Simulation summary

| Compound | Case | Functional | Remark | Valence band offset (this phase's VBM minus the wurtzite film's, aligned on the anions) [eV] | CBM relative to the wurtzite film's CBM (anion-aligned) [eV] |
|---|---|---|---|---|---|
| GaN in the flat-layer P6_3/mmc-type hexagonal structure (planarity imposed), 16.7% of cation sites occupied by Gd | film constrained in plane to the (0001) net of the wurtzite phase, equibiaxial strain -3%, alloy modeled by one Ga40Gd8N48 SQS | HSE06 on r2SCAN+rVV10 geometries | not checked against measurements; 4f levels left out | 0.20 | -0.65 |
| AlN in the flat-layer P6_3/mmc-type hexagonal structure (planarity imposed), 8.33% of cation sites occupied by Gd | film constrained in plane to the (0001) net of the wurtzite phase, equibiaxial strain +2%, alloy modeled by one Al44Gd4N48 SQS | HSE06 on r2SCAN+rVV10 geometries | not checked against measurements; 4f levels left out | 1.17 | 0.09 |